Simulation summary

At the r2SCAN level, O6 Pa1 Ra3 (R-3, rhombohedral) shows a mean Bader charge (Ra) of 1.62 e, a mean Bader charge (Pa) of 2.90 e and a mean Bader charge (O) of -1.29 e.

According to r2SCAN, CaBi2IrO8 (Cmmm) has a mean Bader charge (Ca) of 1.62 e, a mean Bader charge (Bi) of 2.35 e, a mean Bader charge (Ir) of 2.18 e and a mean Bader charge (O) of -1.06 e.

According to r²SCAN+U+rVV10, K2AgMnBr5 (Cmc21) has a mean Bader charge (K) of 0.85 e, a mean Bader charge (Ag) of 0.48 e, a mean Bader charge (Mn) of 1.32 e and a mean Bader charge (Br) of -0.70 e.

At the r2SCAN level, La3MgAg2 (P4/mmm) shows a mean Bader charge (La) of 1.10 e, a mean Bader charge (Mg) of -0.51 e and a mean Bader charge (Ag) of -1.39 e.

According to r2SCAN, BiCo2GaS6 (P21/m) has a mean Bader charge (Bi) of 1.30 e, a mean Bader charge (Co) of 0.83 e, a mean Bader charge (Ga) of 1.30 e and a mean Bader charge (S) of -0.71 e.

According to r2SCAN, Ag4 Ba1 Ca1 In2 (R-3m, rhombohedral) has a mean Bader charge (Ba) of 1.27 e, a mean Bader charge (Ca) of 1.41 e, a mean Bader charge (Ag) of -0.63 e and a mean Bader charge (In) of -0.07 e.

According to r²SCAN+rVV10, Ag1 Cl6 Hf1 K1 (P-31c, trigonal) has a mean Bader charge (K) of 0.88 e, a mean Bader charge (Ag) of 0.64 e, a mean Bader charge (Hf) of 2.52 e and a mean Bader charge (Cl) of -0.67 e.

At the r2SCAN level, Al1 Au3 Sc4 (R-3m, rhombohedral) shows a mean Bader charge (Sc) of 1.58 e, a mean Bader charge (Au) of -1.95 e and a mean Bader charge (Al) of -0.49 e.

According to r2SCAN, KUVO6 (P21/c) has a mean Bader charge (K) of 0.91 e, a mean Bader charge (U) of 3.05 e, a mean Bader charge (V) of 2.28 e and a mean Bader charge (O) of -1.04 e.

At the r²SCAN+rVV10 level, Cu1 Hf1 Se1 Te2 Tl1 (Cmcm, orthorhombic) shows a mean Bader charge (Tl) of 0.56 e, a mean Bader charge (Cu) of 0.24 e, a mean Bader charge (Hf) of 1.90 e, a mean Bader charge (Te) of -0.84 e and a mean Bader charge (Se) of -1.01 e.

According to r²SCAN+U, vanadium(III) sulphate (C2/c, monoclinic) has a mean Bader charge (V) of 2.08 e, a mean Bader charge (S) of 4.10 e and a mean Bader charge (O) of -1.37 e.

According to r²SCAN+U, Cu2 In1 O6 Ru1 (C2/c, monoclinic) has a mean Bader charge (Cu) of 1.19 e, a mean Bader charge (In) of 1.96 e, a mean Bader charge (Ru) of 2.14 e and a mean Bader charge (O) of -1.08 e.

At the r2SCAN level, As1 Ba1 F7 (P-1, triclinic) shows a mean Bader charge (Ba) of 1.77 e, a mean Bader charge (As) of 3.27 e and a mean Bader charge (F) of -0.72 e.

According to r2SCAN, Mg1 Y1 Zn3 (Cmcm, orthorhombic) has a mean Bader charge (Y) of 1.61 e, a mean Bader charge (Mg) of 1.45 e and a mean Bader charge (Zn) of -1.02 e.

At the r2SCAN level, V4WRh (C2/m) shows a mean Bader charge (V) of 0.55 e, a mean Bader charge (W) of -0.80 e and a mean Bader charge (Rh) of -1.39 e.

According to r2SCAN, P4 Sc1 Y3 (Cmmm, orthorhombic) has a mean Bader charge (Y) of 1.85 e, a mean Bader charge (Sc) of 1.75 e and a mean Bader charge (P) of -1.82 e.

According to r²SCAN+rVV10, La2InSb (Cmcm) has a mean Bader charge (La) of 1.48 e, a mean Bader charge (In) of -1.28 e and a mean Bader charge (Sb) of -1.68 e.

According to r2SCAN, Ir1 Mg6 Zn5 (P2/m, monoclinic) has a mean Bader charge (Mg) of 1.54 e, a mean Bader charge (Ir) of -3.01 e and a mean Bader charge (Zn) of -1.25 e.

At the r2SCAN level, Ag2 Ga1 S4 Zn1 (I-4, tetragonal) shows a mean Bader charge (Ag) of 0.49 e, a mean Bader charge (Zn) of 0.96 e, a mean Bader charge (Ga) of 1.32 e and a mean Bader charge (S) of -0.81 e.

At the r2SCAN level, As4 Ba2 Ir3 (Fmmm, orthorhombic) shows a mean Bader charge (Ba) of 1.37 e, a mean Bader charge (Ir) of -0.46 e and a mean Bader charge (As) of -0.34 e.

According to r2SCAN, Sc2Zn2Ga (C2/m) has a mean Bader charge (Sc) of 1.50 e, a mean Bader charge (Zn) of -1.02 e and a mean Bader charge (Ga) of -0.96 e.

According to r2SCAN, La2TiRh4As3 (P-4m2) has a mean Bader charge (La) of 1.53 e, a mean Bader charge (Ti) of 1.29 e, a mean Bader charge (Rh) of -0.71 e and a mean Bader charge (As) of -0.50 e.

At the r²SCAN+rVV10 level, Cs2CaCl4 (I4/mmm) shows a mean Bader charge (Cs) of 0.87 e, a mean Bader charge (Ca) of 1.58 e and a mean Bader charge (Cl) of -0.83 e.

At the r2SCAN level, Co1 Ir5 (Amm2, orthorhombic) shows a mean Bader charge (Co) of 0.56 e and a mean Bader charge (Ir) of -0.11 e.